Q: What does r²SCAN+rVV10 give for the reaction GeCl3* + H* → GeCl2* + HCl(g) (elimination from an adsorbed fragment; the group's Cl leaves with the other site's H) at two bonded surface atoms (Si-GeCl3 and Si-H) on Si(110) with all other surface sites terminated by H (lateral cell size 1.25 nm²) (remark: the saddle may be that of another motion)?
A: The TS bond length of the new Cl-H bond is 1.35 Å, the saddle-point distance R(Ge···Cl) of the bond broken in the reaction is 3.88 Å and the saddle-point distance R(Si···H) of the bond broken in the reaction is 2.19 Å.

Q: What does r²SCAN+rVV10 give for the reaction SiH2Cl2(g) + H* → SiH2Cl* + HCl(g) (exchange with a surface group; the molecule's Cl atom bonds to the surface group's H atom, and the rest of the molecule stays on the surface) at a surface N atom on H-terminated GaN(000-1) (3/4 ML H, 1.05 nm² supercell) (remark: the saddle covers only part of the step)?
A: The transition-state interatomic distance of the Cl–H bond made in the reaction is 2.20 Å, the R(Si-Cl) in the transition-state geometry, bond broken is 2.94 Å, the R(N-H) in the transition-state geometry, bond broken is 1.03 Å and the lower limit of the transition-state imaginary frequency is 48 cm⁻¹.